Q: What does ωB97M-V//ωB97X-D3(BJ) give for the gas-phase dissociation ZrCl(OMe)3⁺ → ZrCl(OMe)2 + OCH3⁺ (rearranged) (remark: not checked against measurements)?
A: The 0 K dissociation energy is 2.56 eV.

Task: estimate the r2SCAN+rVV10 result for the etch step (*NH)2(*O)SiF + HCl(g) → (*NH)(*O)SiClF···*NH2 (HCl adding across the Si-N back bond; NH in place of two of the site's O neighbours) on α-cristobalite SiO2(101) with 4.9 single Si-OH groups per nm² (surface unit cell of 1.63 nm²) (remark: the saddle covers only part of the step).
Answer: Bader charge of the reacting N atom at the transition state -1.71 e, Bader charge of the reacting Si atom at the transition state 3.26 e, Bader charge of the reacting Cl atom at the transition state -0.74 e and Bader charge of the reacting H atom at the transition state 0.46 e

Q: What does PBEsol on HSE06 geometries give for a defect pair of an interstitial fluorine atom and an interstitial hydrogen atom (F_i–H_i) in monoclinic zirconia (charge -1, spin 1/2, about C1 symmetry, nucleus: Zr with 7 O at 2.08 to 2.27 Å, 3.24 Å from the atom with the most spin) (remark: this charge is never the stable one)?
A: The spin-up minus spin-down electron count in the atom's Voronoi cell is 0.128 electrons.

Task: estimate the HSE result for a cerium-on-zinc substitution (Ce_Zn) in indium gallium zinc oxide in R3m (remark: less sure for a partly filled d or f shell; the host's gap may be too narrow; not checked against measurements).
Answer: (+1/+2) charge transition level above the VBM 2.21 eV and (+1/+2) charge transition level below the CBM 0.83 eV

Task: estimate the r²SCAN result for an In atom (bonded to 6 O; 3.55 Å from the defect) at an O vacancy (charge +2; the missing O was bonded to 2 In and 1 Ga; nearest metals In at 2.4 Å, Ga at 2.6 Å, Ga at 2.8 Å, In at 3.0 Å and Ga at 3.2 Å) in a-In–Ga–Zn–O with cation ratio In:Ga:Zn = 1:2:1 (remark: such values missed their lab check, which had only other elements; a learned potential made the glass).
Answer: ¹¹⁵In NQCC (C_Q) -141 MHz and EFG asymmetry parameter η 0.55

Task: estimate the transition-state theory on optB88-vdW//r2SCAN+rVV10 result for MoCl5 adsorbed on amorphous MoO3 with an OH density of 4.1 nm⁻², as a model of native Mo oxide (1.46 nm² surface unit cell) (remark: not checked against measurements; one patch of a glass that a learned potential made).
Answer: Arrhenius activation energy Ea,des for desorption of the intact molecule, T = 250 °C 1.11 eV, log10 of the molecular desorption rate constant in s⁻¹ at 150 °C 4.3, log10 of the molecular desorption rate constant in s⁻¹ at 250 °C 6.8, log10 of the molecular desorption rate constant in s⁻¹ at 350 °C 8.5 and log10 of the molecular desorption rate constant in s⁻¹ at 450 °C 9.7

Q: What does HSE give for a defect pair of a zinc monovacancy and an interstitial hydrogen atom (V_Zn–H_i) in B4 zinc oxide (charge 0, spin 1/2, about C1 symmetry, nucleus: O with 4 Zn at 1.96 to 1.99 Å, 3.03 Å from the atom with the most spin)?
A: The ¹⁷O hyperfine coupling (Axx + Ayy + Azz)/3 is -3.25 MHz, the ¹⁷O dipolar hyperfine coupling T (A∥ = a_iso + 2T) is -5.45 MHz, the nuclear quadrupole coupling constant of ¹⁷O is -0.57 MHz, the EFG asymmetry parameter η is 0.30, the spin-up minus spin-down electron count in the atom's Voronoi cell is 0.029 electrons and the s-orbital spin population in the atom's PAW sphere is 0.001 electrons.

Q: What does r²SCAN give for a free-standing 0.48 nm diameter [100] nanowire of rhodium aluminide in Pm-3m (4 atoms per unit cell, composition Al2Rh2) (remark: magnetic here, unlike the bulk, perhaps spuriously)?
A: The average relaxation-induced bond strain with respect to the ideal as-cut geometry is -4.1 % and the maximum internuclear distance across the wire is 2.9 Å.

Q: What does RPBE//r2SCAN+rVV10 give for the reaction Ta(NMe2)5 → Ta(NMe2)4* + NMe2* (Ta(NMe2)5 = pentakis(dimethylamido)tantalum) on bare Co(0001) surface (0.84 nm² surface unit cell) (remark: r2SCAN+rVV10 missed its lab check on barriers; crowded by its periodic images)?
A: The activation energy from the adsorbed state is 2.57 eV and the transition-state energy relative to the separated reactants is 3.23 eV.

Q: What does PBE0-D3(BJ)//ωB97X-D3(BJ) give for the reactant complex of the gas-phase reaction Si(CH3)2(N(CH3)2)2 + cyclo[NHSiH2NHSiH2] → Si(CH3)2(N(CH3)2)(NHSiH2NHSiH2N(CH3)2) (singlet; second reactant: a molecular model of a silazane ring of two Si; surface modeled: silicon nitride) (remark: not checked against measurements; a structure keeps a stray imaginary mode)?
A: The enthalpy minus the summed enthalpies of the isolated reactants, all at 298 K is -23.5 kJ mol⁻¹.

Task: estimate the r2SCAN+rVV10 result for In-doped zinc-blende Al0.83Sc0.17N (2.08% of cations replaced) (cell and ions relaxed to zero stress, single Al39Sc8InN48 SQS cell).
Answer: effective CN of N 3.9 and d_mean(N), bond length 1.922 Å

Task: estimate the r2SCAN+rVV10 result for a polar o-phase (Pca21) HfO2 (001) layer between two grounded Ni-terminated NiSi2 (001) contacts (8 cation planes thick, fluorite-type NiSi2 strained to fit the film, abrupt single-domain model, polarization counted from cubic fluorite, planes counted from the interface that the polarization points away from) (remark: not checked against measurements; the electrode is strained by up to 6.7%).
Answer: mean cation Bader charge q_Bader in cation plane 7 2.66 e and mean cation Bader charge q_Bader in cation plane 8 2.45 e

Task: estimate the LAK result for an oxygen vacancy in a stack of (001)-oriented monoclinic HfO2 between two TaC(001) electrodes (2.1 Å from the outermost atomic plane of the electrode at interface 2, coordinated by 2 Hf and 1 Ta, 7.5×10¹³ cm⁻²) (remark: one site in one model; includes another atom's leaving its site).
Answer: Bader charge transfer from defect to electrode, in electrons gained by the electrode 1.41

Task: estimate the ωB97X-D3(BJ) result for gaseous TiOBr (name: bromooxotitanium).
Answer: Ti–O interatomic distance 1.605 Å, Ti–Br interatomic distance 2.452 Å and bond angle ∠(Br–Ti–O) 138 degrees

Task: estimate the HSE result for Sb on B's site in cubic BAs in F-43m (neutral) (remark: rough, as its electronic state depends on the k-points).
Answer: d_Sb–As (4 nearest As) 2.50 Å

Task: estimate the rev-vdW-DF2 result for the reaction O2* → 2 O* on Rh(111) precovered with 1.3 (Cp) per nm² (1.57 nm² cell) (remark: this method missed its lab check on clean surfaces' barriers; any barrier to entering the layer is left out).
Answer: apparent activation barrier, referenced to the gas-phase reactant -1.78 eV